First-principles data

HSE06 on r2SCAN+rVV10 geometries predicts that polar orthorhombic (space group No. 29) Hf0.5Zr0.5O2 co-substituted with La (12.5% of cation sites) and Ti (6.25% of cation sites) plus compensating O-site vacancies (3.12% of O sites) (0 GPa, one Hf13Zr13La4Ti2O62 quasirandom supercell, spatially uniform +P to −P switching, tetragonal pathway) (remark: not checked against measurements; the tetragonal structure is distorted; the reversed state isn't stable) has an energy barrier to the tetragonal phase of 33.9 meV per formula unit.